Simulation summary

## rhombohedral ordered Mg0.4Zn0.6O (R-3m)
PBEsol results
cell volume per atom: 9.6 Å3/atom

## CaAuAs (P-6m2), +1.5% uniaxial strain along [1-100]
PET-MAD-S 1.6 (machine-learned potential) results
cell volume per atom: 22.9 Å3/atom